Calculated properties

When gaseous Ga(EtCp)Me⁻ (singlet, rearranged, anion of: (ethylcyclopentadienyl)(methyl)gallium) is calculated with ωB97X-D3(BJ), the Hirshfeld charge on Ga is 0.03 e.

We ran r2SCAN+rVV10 on Zn adatom on a free-standing 1H-MoS2 monolayer with a nearest-neighbour S divacancy in the top layer (at the saddle point for penetration through the sheet) and found that its structural deformation energy of the sheet is 4.95 eV.

We ran HSE06 (partly with r2SCAN force constants) + T-matrix and Boltzmann transport on a vacancy on N's site in BN (F-43m) (charge +1, no free-carrier scattering) (remark: the same calculation in r2SCAN missed its lab check on dopants that give free carriers; the defect's scattering is probably a little low; from a small supercell, whose images affect the defect strongly; a lower structure may have been missed; this charge state may not be the stable one) and found that its defect density threshold for 10% suppression of κ_ph at T = 300 K is 5.6e+18 per cm³ and its defect density threshold for 50% suppression of κ_ph at T = 300 K is 8.9e+19 per cm³.

When the reaction Mo(NH2)Br3* → Mo(NH2)Br2* + Br* on Mo/N-terminated β-Mo2N(001) is calculated with RPBE//rev-vdW-DF2 (remark: this method puts whole depositions too far uphill), the reaction energy relative to isolated adsorbed species, without coadsorbate interactions is 0.26 eV.

When the jump of one host Al atom into a neighboring Al vacancy in Al3Zr (I4/mmm) (2.83 Å jump with fractional vector -0.5, -0.5, 0, from the 4d Al site to an equivalent one, D023 structure) is calculated with RPBE + a wind-force scattering model (remark: the same calculation in r2SCAN missed its lab check; its sign is often wrong in transition metals), the electron-wind parameter K = ρZ_wind for I ∥ jump vector, counted negative when the wind drives the atom along the electron flow is -51 micro-ohm cm.

When V_O near the a-ZrO2/a-Al2O3 interface (0.1 Å from interface 1 in a-Al2O3, coordinated by 1 Al and 2 Zr) is calculated with HISS (remark: one site in one model; a nearby site is lower; a lower state of another sort isn't counted; the same calculation in HSE06 missed its lab check), the effective U for charge state -1 is 0.83 eV.

We ran ωB97X-D3(BJ) on gaseous B(CF3)3⁺ (doublet, rearranged, cation of: tris(trifluoromethyl)borane) (remark: the ion is at best metastable) and found that its Hirshfeld charge on B is 0.16 e and its unpaired spin population on boron from Hirshfeld analysis is 0.16.

We ran PBE0-D3(BJ)//ωB97X-D3(BJ) on the gas-phase dissociation BMe2(SiCl3) → BMe(SiCl3) + CH3 (remark: not checked against measurements) and found that its bond dissociation energy at 0 K is 4.26 eV.

When a nearest-neighbor V_O–V_Sn pair in rutile SnO2 (P4_2/mnm) (charge -1, spin 1/2, about C1 symmetry, nucleus: Sn with 6 O at 2.02 to 2.08 Å, 3.93 Å from the atom with the most spin) is calculated with r2SCAN on HSE06 geometries (remark: the isotropic part lacks core polarization), the Fermi contact term of the ¹¹⁹Sn hyperfine interaction is 29.9 MHz and the axial component b of the tin-119 hyperfine tensor (A∥ = A_iso + 2b) is -0.45 MHz.

We ran rev-vdW-DF2 on r2SCAN+rVV10 geometries on the reaction Nb-O + H2O → Nb-OH + H-O of one molecule with one Nb-O bond in Nb2O5 with an amorphous structure (for one representative 2.05 Å Nb–O bond, attacked Nb coordinated by 7 O, leaving O by 2 Nb, Nb–O–Nb angle 110°) (remark: the same calculation in r2SCAN+rVV10 missed its lab check on reaction energies; a learned potential made the glass; other bonds change too; the search is unsure in glasses with a metal; the attacked bond doesn't fully break) and found that its energy of reaction from the separated gas molecule and glass, negative when energetically favored is -0.23 eV.

When an adlayer of CHC on Al-terminated Al3Ti(110) (1.4 nm² cell) is calculated with r2SCAN+rVV10//rev-vdW-DF2 (remark: not checked against measurements; the surface itself rearranges; may be far too high, as forms that rebuild the surface were set aside), the mean formation energy per adsorbate at 8.6 per nm², against CH4(g) and H2(g) is 3.50 eV and the mean formation energy per adsorbate at 11.4 per nm², against CH4(g) and H2(g) is 3.67 eV.

When Ta(NH2)I4* → Ta(NH)I4* + H* on the N-terminated ε-TaN(10-11) surface is calculated with harmonic transition-state theory on rev-vdW-DF2 (remark: this method missed its lab check on barriers; the barrier may be far too high, as the path may not begin at the reactant's lowest pose), the log10 of the forward rate coefficient in s⁻¹ at 200 °C is 3.2, the log10 of the forward rate coefficient in s⁻¹ at 300 °C is 4.8, the log10 of the forward rate coefficient in s⁻¹ at 400 °C is 6.0 and the log10 k_b (s⁻¹ per site, unit coverages) at 300 °C is -4.8.

When gaseous MoF2(OH)⁻ (triplet, anion of: difluoro(hydroxo)molybdenum) is calculated with PBE0-D3(BJ)//ωB97X-D3(BJ) (remark: a ground state's spin is unsure), the quintet-state electronic energy with respect to the triplet state is -0.08 eV.

We ran r²SCAN on a nearest-neighbor C_Si–C_Si pair in β-Si3N4 (charge -2, Cs symmetry, further mode above the host's phonon bands: the only one, largest on an N with 2 Si as neighbours) (remark: further local modes may be missing) and found that its harm. freq. is 1278 cm-1.

We ran r²SCAN on O on N's site next to a vacancy of N in wurtzite GaN (P63mc) (in its lowest form at each charge) (remark: the pair may not be bound; not checked against measurements) and found that its V_rel (q = +2, E_F = VBM) is 0.8 Å3, its relaxation volume in charge state +2 with the Fermi level at the conduction band minimum is 12.3 Å3, its strain derivative of the defect formation energy, dE_f/dε, for biaxial tension in the (001) plane, q = +2, E_F at the VBM is -74 meV/%, its strain derivative of the defect formation energy for uniaxial stress along [100] (tensile strain positive), charge state +2, E_F at the VBM, minimum over defect orientations is -34 meV/% and its formation energy change per unit tensile strain under [100] uniaxial stress, highest value over orientations, q = +2, E_F at the valence band maximum is -10 meV/%.

We ran CCSD(T)//ωB97X-D3(BJ) on the reaction MoF4(NH2)(g) + e⁻ → MoF4⁺(g) + NH2(g) + 2e⁻ (remark: not checked against measurements; some of this molecule's thresholds have a large triples correction) and found that its thermochemical threshold E_th(0 K) is 12.60 eV.

When one titanium atom replacing a host atom 1.7 Å beneath the (100) face of ferromagnetic nickel is calculated with rev-vdW-DF2, the Ti z-coordinate relative to the top atoms of the clean slab (positive towards vacuum) is -1.60 Å, the shift of Ti from its lattice site is 0.09 Å, the shortest Ti–Ni distance is 2.45 Å, the Bader charge of the titanium atom is 1.27 e, the change in the slab's magnetic moment is -3.7 μB and the Δr_max (host atoms) is 0.09 Å.

When the reaction Si-O + H2 → Si-H + H-O of one molecule with one Si-O bond in borophosphosilicate glass (Si28B6P4O75, B:P:Si = 3:2:14) (min. found across such bonds) is calculated with rev-vdW-DF2 on r2SCAN+rVV10 geometries (remark: the same calculation in r2SCAN+rVV10 missed its lab check on reaction energies; the glass is a bond-switching model; includes a lasting rearrangement of the glass), the energy of reaction from the separated gas molecule and glass, negative when energetically favored is 0.45 eV.

When the splitting of surface-bound SiClOH into surface-bound SiOH and one chlorine adatom on the molybdenum/silicon-terminated (110) face of tetragonal MoSi2 is calculated with harmonic transition-state theory on rev-vdW-DF2 (remark: this method missed its lab check on barriers), the log10 of the forward rate coefficient in s⁻¹ at 200 °C is 12.4, the log10 of the forward rate coefficient in s⁻¹ at 300 °C is 12.4, the log10 of the forward rate coefficient in s⁻¹ at 400 °C is 12.3 and the log10 k_b (s⁻¹ per site, unit coverages) at 300 °C is 10.1.

We ran ωB97M-V//ωB97X-D3(BJ) on Ga(CH3)3 + Si2H6 → GaH(CH3)2 + CH3SiH2SiH3 (gas-phase ligand exchange) (remark: not checked against measurements) and found that its ΔH of reaction at 298 K is -7.6 kJ mol⁻¹, its reaction Gibbs energy Δ_rG at 100 °C and 1 bar is -12.8 kJ mol⁻¹, its reaction Gibbs energy Δ_rG at 200 °C and 1 bar is -14.4 kJ mol⁻¹, its reaction Gibbs energy Δ_rG at 300 °C and 1 bar is -16.1 kJ mol⁻¹ and its reaction Gibbs energy Δ_rG at 400 °C and 1 bar is -17.8 kJ mol⁻¹.

We ran HISS + one-dimensional multiphonon theory with HSE06 coupling on Li_Hf in monoclinic HfO2 (N↑ − N↓ equivalent to 0 μB at q = -1 and 1 μB at q = -2, higher-lying local minimum at q = -2) (remark: one charge is never the lowest (negative U); one vibration describes it poorly; the host also self-traps holes; other routes probably dominate; such values missed their lab check badly, and real capture can be far faster) and found that its σ_p (direct multiphonon, 300 K, q = -2) is 5.8e-24 cm².

When the aqueous cleavage of the Si-H bond of SiH2(SiH3)-H (a cluster model of silicon) by F⁻ (3 further explicit waters, etchant at 1 mol/L, associative path) is calculated with ωB97M-V/SMD//B3LYP-D4 (remark: this method missed its lab check), the ΔG‡ component at 25 °C from the electronic energy in vacuum is 7.6 kJ mol⁻¹, the continuum solvation contribution to the Gibbs energy of activation at 25 °C is 56.8 kJ mol⁻¹, the vibrational zero-point term in the activation Gibbs energy at T = 25 °C is 0.5 kJ mol⁻¹, the thermal correction to ΔH‡ at 25 °C (ZPE not included) is -1.6 kJ mol⁻¹ and the entropic component of the activation free energy (−TΔS, 25 °C) is 50.8 kJ mol⁻¹.

We ran ωB97M-V/SMD//B3LYP-D4 on the aqueous cleavage of the Si-O bond of Si(OH)3-OSiH3 (a cluster model of SiO2) by F⁻ (3 further explicit waters, etchant at 1 mol/L, associative path) (remark: this method missed its lab check) and found that its ΔG‡ component at 25 °C from the electronic energy in vacuum is -110.4 kJ mol⁻¹, its continuum solvation contribution to the Gibbs energy of activation at 25 °C is 87.7 kJ mol⁻¹, its vibrational zero-point term in the activation Gibbs energy at T = 25 °C is 16.2 kJ mol⁻¹, its thermal correction to ΔH‡ at 25 °C (ZPE not included) is -6.6 kJ mol⁻¹ and its entropic component of the activation free energy (−TΔS, 25 °C) is 70.2 kJ mol⁻¹.

When Ta_i in AlN is calculated with HSE06 (remark: the guest may have taken a host atom's site), the nearest-neighbour Ta–N distance, charge state +4 is 1.95 Å.